First-principles data

| compound | symmetry | system | method | mean distance to the nearest neighbour [Å] | distance between the film's outermost nuclei [Å] | shortest distance between two atoms [Å] |
|---|---|---|---|---|---|---|
| PdAuCu$_2$Sn$_2$ (100) surface | I4mm | 6.0 Å thin film | PBE | 2.668 | 4.089 | 2.586 |